Simulation summary

RPBE//rev-vdW-DF2 gives the reaction Al(acac)(CH3)2* → Al(acac)(CH3)* + CH3* on Al/Co-terminated CoAl(110) (acac: acetylacetonate) (remark: the program warned about an electronic state) an apparent activation barrier, referenced to the gas-phase reactant of 0.70 eV.

DFT-r2SCAN predicts that an H atom (neighbours Ga at 1.62 Å (which has 3 O), In at 2.11 Å (5 O); nearest O at 2.73 and 2.77 Å) at an O vacancy holding two H (charge +2; as one H on metal and a hydroxyl; the missing O was bonded to 3 In and 1 Ga; nearest metals Ga at 1.9 Å, In at 2.3 Å, In at 2.4 Å, In at 2.6 Å and In at 3.5 Å) in amorphous InGaZnO4 of low density (5.53 g/cm³) (remark: such values missed their lab check, which had only other elements; a learned potential made the glass; includes a lasting rearrangement of the glass) has a ²H quadrupole coupling constant C_Q of 0.065 MHz and a quadrupolar asymmetry parameter ηQ of 0.24.

DFT-r2SCAN predicts that a pair of carbon and oxygen interstitials in Cu in Fm-3m (108-site supercell, 2.75 Å apart, sharing 2 host neighbours, C beside 6 Cu, O beside 6 Cu) has a relaxation volume change ΔV_rel on pairing of -0.1 Å^3, a maximum host-atom displacement of 0.22 Å, a partial charge on carbon from Bader analysis of -0.92 e, a shortest C-Cu interatomic distance of 1.89 Å, a partial charge on oxygen from Bader analysis of -1.14 e and a shortest O-Cu interatomic distance of 1.93 Å.

scalar-relativistic Hartree-Fock gives a single gas-phase pair of neutral Ni and Bi atoms (lowest electronic state found, head-on collision, by centre-of-mass energy) (remark: not checked against measurements; lacks spin-orbit coupling, which matters here) a minimum interatomic separation R_min in a collision at 3 eV of 2.079 Å, a minimum interatomic separation R_min in a collision at 10 eV of 1.733 Å, a minimum interatomic separation R_min in a collision at 30 eV of 1.455 Å, a minimum interatomic separation R_min in a collision at 100 eV of 1.160 Å and a minimum interatomic separation R_min in a collision at 300 eV of 0.912 Å.

ωB97M-V//r2SCAN+rVV10 with a CCSD(T) cluster correction predicts that the reaction SiH2Cl* → SiH* + HCl(g) (elimination from an adsorbed fragment; the group's Cl leaves with one of its own H atoms) at two bonded surface atoms (Ge-SiH2Cl and Ge-H) on H/Si(110) surface, H-covered everywhere but the reaction site (1.25 nm² cell) (remark: not checked against measurements) has a barrier height of 3.11 eV, an Eb,rev referenced to the adsorbed products of 0.21 eV and an overall reaction barrier, maximum energy rise from any state to a subsequent state, including product desorption of 3.11 eV.

vdW-DF2 predicts that COS on bare CoSi2(111) terminated by a Si-Co-Si trilayer (coverage 0.91 per nm², intact) (remark: at best metastable, as a reacted form is lower in r2SCAN+rVV10) has a shortest interfacial C-Co bond, adsorbate C to substrate Co of 1.91 Å.

DFT-r2SCAN gives substitutional N at the O site in a-InGaZnO with In:Ga:Zn = 1:2:1 (at an O site originally bonded to Ga at 1.84 Å, Ga at 1.93 Å, In at 2.10 Å, Zn at 2.30 Å) (remark: a learned potential made the glass; not checked against measurements, and a related check on crystals missed; a single hole may be bound too weakly; one site in one model) a defect correlation energy U_eff of -0.79 eV.

PBEsol on rescaled r2SCAN geometries predicts that a suspended 0.44 nm diameter [111]-oriented nanowire of NZr in Fm-3m (10 atoms per repeat, as Zr5N5) has a max. site magnetic moment of 0.16 μB, a minimum local magnetic moment (negative if antiparallel to the largest) of -0.02 μB and a net magnetic moment per 10-atom cell (sum of atomic moments) of 0.50 μB.

rev-vdW-DF2//r2SCAN+rVV10 gives the reaction OH* + Hacac → acac* + H2O (Hacac = acetylacetone (enol)) on a-HfO2 with an OH site density of 6.7 sites/nm² (1.19 nm² cell) (remark: not checked against measurements; one patch of a glass that a learned potential made) a reaction energy with the products still adsorbed, referenced to the separated reactants of -0.98 eV, a net reaction energy with reactants and products at infinite separation of -0.39 eV and an energy of desorption of the volatile product of 0.60 eV.

DFT (LDA) predicts that tetragonal (P42/nmc) HfO2 with Al on 6.25% of the cation sites and compensating vacancies on 1.56% of the O sites (clamped to the polar phase's (111) plane at -1% biaxial strain, in its own lowest orientation, one quasi-random Hf30Al2O63 cell) (remark: the same calculation in r2SCAN+rVV10 missed its lab check; the tetragonal cell is distorted, and is tetragonal only on average) has a total energy difference with respect to the Pca2_1 ferroelectric film of 10.8 meV per formula unit.

DFT-r2SCAN predicts that an O vacancy with 2 N in place of 2 O beside it near the interface of amorphous Al2O3 on amorphous InGaZnO4 (5.1 Å into the amorphous Al2O3 from interface 1) (remark: one site in one model; a metastable level in HSE06; the glass itself may hold the carrier; the defect moves or rebonds away from this site; includes a wider rearrangement of the stack; the same calculation in HSE06 missed its lab check) has an ε(+2/+1) − E_VBM, a-InGaZnO4 of 1.31 eV and an ε(+1/0) − E_VBM, a-InGaZnO4 of 1.19 eV.

PBE0-D3(BJ)//ωB97X-D3(BJ) predicts that O atom loss from gaseous WOBr3 to form WBr3 (remark: not checked against measurements) has a bond dissociation energy (BDE) at 0 K of 6.88 eV.

RPBE on r2SCAN+rVV10 geometries gives a shorted capacitor of tetragonal (P4mm) KNbO3 (001) between MoO2-ended SrMoO3(001) electrodes (17 cation planes thick, ending in KO, cubic perovskite SrMoO3 strained to fit the film, abrupt single-domain model) (remark: not checked against measurements; sensitive to the k-mesh; carriers spilled into the film in r2SCAN+rVV10, so barriers and fields reflect a pinned band edge, not the interface) an out-of-plane E-field in the film (negative if depolarizing) of -1.3 MV/cm.

DFT-HSE06 predicts that a platinum-on-silicon substitution in α-N4Si3 (on the 6c site with 4 N neighbours at a mean 1.74 Å) has a minimum Pt–N interatomic distance in charge state -1 of 1.98 Å, a displacement of Pt from the lattice site in charge state -1 of 0.39 Å, a minimum Pt–N interatomic distance in charge state -2 of 2.01 Å, a displacement of Pt from the lattice site in charge state -2 of 0.48 Å, a minimum Pt–N interatomic distance in charge state -3 of 2.03 Å and a displacement of Pt from the lattice site in charge state -3 of 0.61 Å.

RPBE//rev-vdW-DF2 predicts that the reaction Pt(MeCp)(CH3)* → Pt(MeCp)* + CH3* on Pt(111) (remark: this method puts whole depositions too far uphill) has a reaction energy for separately adsorbed reactants and products of -0.78 eV.

HSE06 ΔSCF on r2SCAN geometries predicts that the nitrogen–fluorine complex (N_O–F_O) in sinoite (N2OSi2) (charge 0, atom: F with 2 Si at 1.78 Å, part of the defect) (remark: such values missed their lab check, which had only other elements) has a ΔEB(F 1s) relative to F_O (q = +1) of -0.70 eV.

DFT-r2SCAN predicts that calcium- and silicon-codoped wurtzite AlN, with 4.17% and 4.17% of cation sites occupied, respectively (stress-free, one quasi-random Al44Ca2Si2N48 cell) (remark: not checked against measurements) has a unit-cell edge length a of 3.126 Å and a unit-cell dimension along the c axis of 5.006 Å.

PBEsol ΔSCF on r2SCAN+rVV10 geometries predicts that a surface N atom (bonded to 4 Ga; 2.8 Å below the surface's top heavy atom; one of 12 alike) of GaN(0001), with three Cl for every four top Ga atoms (remark: its lab check passed, but had no case like this; the slab has an unscreened polarization field) has a N 1s core ionization energy (vacuum-level reference, calibrated using one measured peak) of 403.57 eV.

rev-vdW-DF2//r2SCAN+rVV10 gives H2S adsorbed on low-cristobalite SiO2(101) with a surface NH2 density of 4.9 nm⁻² (coverage 0.61 per nm², intact) (remark: not checked against measurements; the surface is metastable, as it has a lower form) a binding energy to the surface (negative if bound) of -0.41 eV.

ωB97M-V//ωB97X-D3(BJ) gives the gas-phase dissociation SnMe2Et⁺ → SnMeEt + CH3⁺ (remark: not checked against measurements) a ΔE_diss(0 K) of 5.18 eV.

DD-r2SCAN gives germanium in an interstitial position in Si (in its lowest form at each charge) a relaxation volume ΔV_rel of the 0 charge state of 15.2 Å^3, a min. slope of formation energy vs. (001) biaxial tensile strain across orientational variants of the defect, charge 0 of -151 meV/%, a maximum dE_f/dε over defect orientations for biaxial tensile strain in the (001) plane, charge state 0 of -103 meV/%, a strain derivative of the defect formation energy for uniaxial stress along [110] (tensile strain positive), charge state 0, minimum over defect orientations of -134 meV/% and a dE_f/dε for uniaxial stress ∥ [110] (ε > 0 in tension, q = 0, max. over orientations) of -7 meV/%.

DD-r2SCAN gives gold in an interstitial position in α-Al2O3 in R-3c (net spin 0 μB at charge +5 and 1 μB at charge +4) (remark: the same atoms are lower as another defect; one charge is never the lowest (negative U); an unsure charge correction; such barriers missed their lab check, and real ones can be far lower) a classical thermal barrier for hole capture from the 1D configuration-coordinate model, starting charge state +4 of 0.05 eV and a nonradiative hole capture barrier in the Marcus approximation, charge state +4 before capture of 0.05 eV.

rev-vdW-DF2//r2SCAN+rVV10 predicts that the reaction MoO2Cl2 → MoO2Cl2* (between the inhibitors) at a full inhibitor layer of 1-hexyne (bound by BuCCH → C6H9* + ½ H2; 5.9 per nm²), less one molecule per cell, on bare Mo(110) (1.54 nm² cell) (remark: not checked against measurements) has a reaction energy with the products still adsorbed, referenced to the separated reactants of -2.26 eV.

PW6B95-D3(BJ)//ωB97X-D3(BJ) predicts that the gas-phase reaction Mo(cyclo[CH2CHCHCHCHCHCH])(CO)2 + SiH3NHSiH3 → MoH(cyclo[CH2CHCHCHCHCHCH])(N(SiH3)2)(CO)2 (second reactant: a molecular model of an imide bridge; surface modeled: silicon nitride) (remark: not checked against measurements) has a ΔH‡ (298 K, singlet path, vs. separated reactants) of -3.8 kJ/mol.